rev-vdW-DF2 run on orthorhombic WReO6 in No. 38, two-dimensional (2D) nanosheet, number of layers: 2 (remark: doubtful) finished: electron work function = 6.02 eV
OFR2 run on trigonal Ti3Ta2NbRu6 in No. 164, neutral niobium-on-ruthenium antisite defect (Nb_Ru) (next to 1 Nb, 3 Ta and 4 Ti), 36 atoms/cell finished: near-Fermi-level density of states (DOS, window half-width ≈ 0.4 eV) = 0.839 states/eV per atom
HSE06 run on monoclinic Cs4CrSe2S2 in No. 5 finished: ΔE_f = -1.07 eV per atom
BEEF-vdW run on Fe3Ge in Fm-3m, (110) surface, 8.0 Å film finished: electron work function = 4.78 eV
PBEsol run on hexagonal HfRhGe(10-10) slab in No. 189, 22.7 Å slab finished: near-Fermi-level density of states (DOS, window half-width ≈ 0.2 eV) = 0.659 states/eV per atom
PBEsol run on monoclinic FeCo4Ni8(100) slab in No. 12, 7.8 Å slab finished: electron work function = 4.57 eV
HSE06 run on L12 TiRh3, indium substitutional on titanium (In_Ti), 1-in-8 replacement finished: near-Fermi-level density of states (DOS, window half-width ≈ 0.4 eV) = 0.576 states/eV per atom
r2SCAN run on ScNi4Au in F-43m, neutral Ni vacancy, 24-atom cell, from the pure elements finished: energy of formation = 1.11 eV
r2SCAN run on NbIr8 in I4/mmm, (100) surface, 8.2 Å film finished: electron work function = 4.78 eV
HSE06 run on tetragonal PdSe (palladium(II) selenide) in No. 131, (101) face, 6.3 Å slab finished: ionisation energy = 5.63 eV
HSE06 run on ilmenite-type zinc metasilicate, iron substitutional on zinc (Fe_Zn), 1-in-8 replacement (remark: doubtful: it includes the strain energy of another functional's geometry) finished: energy of substitution = -0.14 eV
PBEsol run on post-perovskite sodium zinc fluoride in No. 63, neutral missing fluorine atom (v_F) (site 1 of 2), 30 atoms/cell finished: largest atomic spin magnetic moment = 0.106 μB
BEEF-vdW run on zinc-blende GaN in F-43m, Te substituting for Ga, 1 in 16 (remark: doubtful: the moment doesn't fit the electron count, so bands are partly filled on this k-mesh) finished: total spin moment per cell = 0.630 μB, largest atomic spin magnetic moment = 0.119 μB
r2SCAN run on orthorhombic Ba3Ti2SnO9 in No. 35, neutral tin-on-titanium antisite defect (Sn_Ti), pure-element reservoirs, 30-atom supercell finished: energy of formation = 4.83 eV
PBEsol run on rhombohedral Zr5C3N2 in No. 166, neutral missing zirconium atom (v_Zr) (site 2 of 3), pure-element reservoirs, 40-atom supercell finished: energy of formation = 6.48 eV
PBEsol run on damiaoite (PtIn2), aluminum substitutional on platinum (Al_Pt), 1-in-8 replacement finished: near-Fermi-level density of states (DOS, window half-width ≈ 0.4 eV) = 0.377 states/eV per atom
PBEsol+U run on Cu2HgSiSSe3 in Cm, (010) surface, 12.0 Å film (remark: doubtful: it includes the strain energy of another functional's geometry) finished: surface energy per unit area = 0.49 J/m^2
HSE06 run on orthorhombic EuI2 (europium(II) iodide) in No. 62, (100) face, 12.1 Å slab finished: EA = 2.46 eV
PBEsol run on monoclinic YSc2Hf3N6 in No. 12 finished: lowest optical-branch frequency at the BZ center (negative for an imaginary mode) = 142.5 cm-1
r2SCAN+rVV10 run on trigonal Ba2SrFe3O9 in No. 164 finished: calculated band-gap energy = 0.00 eV
PET-OMat-S (machine-learned potential) run on L10 VRh, indium substitutional on rhodium (In_Rh), 1-in-16 replacement finished: energy of substitution = 0.96 eV
r2SCAN run on tetragonal Co2B (dicobalt boride) in No. 140, (100) face, 9.8 Å slab finished: magnetic moment = 0.91 μB/atom
mBJ run on tetragonal Na2TlNbO4 in No. 121 finished: calculated largest gap near E_F = 4.678 eV, calculated electronic gap between occupied and empty levels = 4.678 eV
r2SCAN+D4 run on orthorhombic BiAlO3(001) slab in No. 54, 14.7 Å slab finished: surface energy per unit area = 1.86 J/m^2